First-principles data

Compound  Symmetry  System  Method  Remark  Result
Hf2S3Te  P3m1  -  optB88-vdW  -  ΔE_f -1.61 eV atom⁻¹
magnesium cadmium zinc selenide (MgCdZnSe3)  P3m1  -  r2SCAN meta-GGA  -  hole effective mass (harmonic mean over directions) 0.366 m0
aluminum indium phosphide (AlIn3P4)  P-43m  -  DFT-LDA  -  cell volume per atom 23.4 Å³ per atom
gallium aluminum nitride (GaAlN2)  P-4m2  -  DFT (PBEsol)  -  volumetric mass density 4.743 g/cm^3; average nearest-neighbour interatomic distance 1.914 Å; cell length a 3.141 Å; c 8.851 Å; mean N-site bond distance (CN = 4) 1.921 Å
TaZrCN  P3m1  +2.4% uniaxial strain along [1-100], other dimensions held  WC  -  DOS within ~0.2 eV of E_F 0.732 states/eV per atom; average Fermi velocity 2.919 10⁵ m/s
Zn5S3Se2  Cm  +3% axial strain along [001] at fixed cross-section  DFT-LDA  -  hole effective mass (harmonic mean over directions) 0.268 m0
Sn2SeTe3  P3m1  -  rev-vdW-DF2  -  DOS within ~0.2 eV of E_F 0.568 states/eV per atom
lead hafnium tin oxide (Pb2HfSnO6)  Pmm2  -  DFT (PBEsol)  -  maximum distance from O to its first-shell neighbors 2.167 Å
Fe2Co2PtNi intermetallic  P4mm  biaxially strained by +1.2% in the (001) plane  DFT (PBE)  -  cell volume per atom 12.2 Å³ per atom
NaCl-type lutetium monosulfide  -  biaxially strained by -1% in the (110) plane  PBE+D3(BJ)  doubtful: the k-mesh, or the interpolation on it, may be too coarse  DOS within ~0.2 eV of E_F 0.398 states/eV per atom; average Fermi velocity 9.542 10⁵ m/s
PbSnBr2I2  Pm  -  r2SCAN meta-GGA  -  electron effective mass m* 0.45 m0
ZrTiS4  P-6m2  -  PBE+D3(BJ)  -  volumetric mass density 3.708 g/cm^3; average nearest-neighbour interatomic distance 2.506 Å; cell length a 3.433 Å; c 11.73 Å; mean Ti-site bond distance (CN = 6) 2.465 Å